{"formula": "LaOsSi", "sg": "P4/nmm", "xc": "r2SCAN meta-GGA", "heat of formation [eV/atom]": -0.71}
{"formula": "AgCdVO4", "sg": "P1", "xc": "r2SCAN meta-GGA", "heat of formation [eV/atom]": -1.72}
{"formula": "CsSbO(OH)4", "sg": "I-4", "xc": "HSE06 hybrid DFT", "heat of formation [eV/atom]": -1.28}
{"formula": "LiCo2O4", "sg": "Imma", "xc": "r2SCAN+U", "heat of formation [eV/atom]": -1.40}
{"formula": "LiMoS2", "sg": "P-1", "xc": "r2SCAN+rVV10", "heat of formation [eV/atom]": -1.15}
{"formula": "K2ZnSiO4", "sg": "I-4", "xc": "DFT-LDA", "heat of formation [eV/atom]": -2.42}
{"formula": "Li2Sb", "sg": "Fm-3m", "xc": "r2SCAN meta-GGA", "heat of formation [eV/atom]": -0.45}
{"formula": "PdMoO4", "sg": "P42/m", "xc": "HSE06 hybrid DFT", "heat of formation [eV/atom]": -1.43}
{"formula": "Na2AuBi", "sg": "Cmcm", "xc": "r2SCAN+rVV10", "heat of formation [eV/atom]": -0.41}
{"formula": "TlAgI2", "sg": "I4/mcm", "xc": "r2SCAN+rVV10", "heat of formation [eV/atom]": -0.51}
{"formula": "hexagonal ZrRuP", "xc": "r2SCAN meta-GGA", "heat of formation [eV/atom]": -1.20}
{"formula": "Na5AuSe12", "sg": "P21", "xc": "r2SCAN+rVV10", "heat of formation [eV/atom]": -0.59}
{"formula": "LiIn2SbS2", "sg": "I-4m2", "xc": "r2SCAN meta-GGA", "heat of formation [eV/atom]": -0.75}
{"formula": "Bi2TeF4", "sg": "R3m", "xc": "rev-vdW-DF2", "heat of formation [eV/atom]": -1.88}
{"formula": "TaWSi4", "sg": "P4/mmm", "xc": "rev-vdW-DF2", "heat of formation [eV/atom]": -0.35}
{"formula": "LiSi2P5", "sg": "P21/m", "xc": "r2SCAN+rVV10", "heat of formation [eV/atom]": -0.26}